DFT-HSE06 predicts that substitutional Na on the Ti site (Na_Ti) in cubic O3SrTi [Pm-3m] has a shortest Na–O separation, defect charge +1 of 2.13 angstrom and a Na off-site displacement, q = +1 of 0.22 angstrom.